Simulation summary

r2SCAN+rVV10 predicts that hexagonal Zr₄SnPN₂ in P-6m2, No. 187 has a density of states N(E) averaged over approximately E_F ± 0.2 eV of 0.314 states/eV per atom. r2SCAN meta-GGA predicts that neutral antisite niobium on the cobalt sublattice (next to 6 Co, 2 Nb, 2 Ni and 2 Ta) in tetragonal TaNbCo₅Ni in P4/mmm, No. 123 (32-atom cell) has a spin polarization around the Fermi energy of -27.53 % and a maximum atom-resolved spin moment of 1.122 μ_B. BEEF-vdW predicts that the monoclinic RbSbO₂ (001) surface in C2/c, No. 15 (9.3 Å film) has a calculated minimum direct band gap of 2.478 eV. r2SCAN+rVV10 predicts that a sheet of MnIrCl6 in C2 (2 layers) has an energy of cleavage of 0.2 J/m^2. r2SCAN meta-GGA predicts that tetragonal CaLaBi₆ in P4/mmm, No. 123 has a lattice parameter a of 4.887 angstrom and a c lattice constant of 10.42 angstrom. MEAM (force field) predicts that the rhombohedral Ti₇Co₆ (10-11) surface in R-3m, No. 166 (12.5 Å film) has a specific surface energy of 2.8 J/m^2. DFT (PBEsol) gives Ru substituting for Si in SiN2 in Pa-3 (6.25% Ru) a total spin moment m_s of the cell of 1.998 μ_B and a maximum atom-resolved spin moment of 1.069 μ_B. HSE06 hybrid DFT predicts that tungsten at the zirconium position in cubic ZrNbCo₄ in F-43m, No. 216 (1 in 4) (remark: doubtful: it includes the strain energy of another functional's geometry) has a substitution energy E_sub of 0.3 eV.